Simulation summary

- amorphous indium gallium zinc oxide with an atomic ratio of In:Ga:Zn = 1:3:2, Ga atom (bonded to 4 O at 1.81 to 1.87 Å) (the lower in coupling of 2 such), defect-free, melt-quenched sample 4: r2SCAN with semicore states (remark: such values missed their lab check; a learned potential made the glass) ⁷¹Ga QCC (C_Q) -12.2 MHz
- InGaZnO4 in a low-density amorphous state at 4.75 g/cm³, Ga atom (bonded to 4 O; 3.47 Å from the defect) at interstitial H (charge -1; as a hydroxyl; nearest metals Zn at 2.5 Å, In at 2.8 Å, Ga at 2.9 Å, In at 2.9 Å and Ga at 3.5 Å): DFT-r2SCAN (remark: such values missed their lab check; a learned potential made the glass; it may ionize in a larger cell; metals trap two of the electrons, and in HSE06 such forms are almost never as stable as charge +1; includes a lasting rearrangement of the glass) ⁷¹Ga QCC (C_Q) -8.6 MHz, EFG asymmetry parameter η 0.65
- glassy Ga2O3, Ga atom (bonded to 5 O; 2.19 Å from the defect) at an O vacancy (charge +2; the missing O was bonded to 3 Ga; nearest metals Ga at 1.8 Å, Ga at 2.2 Å, Ga at 2.4 Å, Ga at 2.4 Å and Ga at 3.2 Å): DFT-r2SCAN (remark: such values missed their lab check; a learned potential made the glass; includes a lasting rearrangement of the glass; the sign means little, as η is near 1) ⁷¹Ga QCC (C_Q) 10.4 MHz, EFG asymmetry parameter η 0.93
- amorphous In-Ga-Zn oxide (In:Ga:Zn = 1:3:6), Ga atom (neighbours O at 1.80, 1.84 and 1.93 Å; H at 1.60 Å; nearest metal Zn at 2.95 Å; 1.6 Å from the defect) at interstitial H (charge -1; as H on metal; nearest metals Ga at 1.6 Å, Zn at 1.9 Å, Zn at 2.6 Å, Ga at 2.7 Å and Ga at 3.1 Å): DFT-r2SCAN (remark: such values missed their lab check; a learned potential made the glass; usually not the lowest form at this charge) ⁷¹Ga QCC (C_Q) -21.8 MHz, EFG asymmetry parameter η 0.62
- amorphous ternary oxide containing indium and gallium in a mole ratio of 1 to 1, Ga atom (neighbours O at 1.84, 1.95, 1.97, 1.98 and 2.02 Å; nearest metal Ga at 2.82 Å; 2.48 Å from the defect) at an O vacancy (charge +2; the missing O was bonded to 1 In and 3 Ga; nearest metals In at 2.0 Å, Ga at 2.3 Å, Ga at 2.5 Å, Ga at 2.6 Å and Ga at 2.9 Å): LAK on r2SCAN geometries (remark: such values missed their lab check; a learned potential made the glass) ⁷¹Ga QCC (C_Q) 25.5 MHz, EFG asymmetry parameter η 0.68
- amorphous ternary oxide containing gallium and zinc in a mole ratio of 1 to 1, Ga atom (bonded to 4 O at 1.80 to 1.90 Å), defect-free, melt-quenched sample 2: LAK on r2SCAN geometries (remark: such values missed their lab check; a learned potential made the glass) ⁷¹Ga QCC (C_Q) 14.6 MHz
- amorphous In-Ga-Zn oxide (In:Ga:Zn = 1:2:1), Ga atom (neighbours O at 1.83, 1.85 and 1.89 Å; H at 1.61 Å; nearest metal Ga at 2.98 Å; 1.61 Å from the defect) at an O vacancy holding one H (charge +1; as H on metal; the missing O was bonded to 1 In, 2 Ga and 1 Zn; nearest metals Ga at 1.8 Å, In at 2.0 Å, Ga at 2.5 Å, Zn at 2.6 Å and Ga at 3.7 Å): DFT-r2SCAN (remark: such values missed their lab check; a learned potential made the glass) ⁷¹Ga QCC (C_Q) 16.5 MHz, EFG asymmetry parameter η 0.16
- amorphous In-Ga-Zn oxide (In:Ga:Zn = 2:3:1), Ga atom (bonded to 4 O; 3.38 Å from the defect) at an O vacancy holding two H (charge 0; as two H on metals; the missing O was bonded to 1 In and 2 Ga; nearest metals Ga at 1.8 Å, In at 2.1 Å, Ga at 2.5 Å, Zn at 3.3 Å and Ga at 3.4 Å): LAK on r2SCAN geometries (remark: such values missed their lab check; a learned potential made the glass; the sign means little, as η is near 1) ⁷¹Ga QCC (C_Q) 10.8 MHz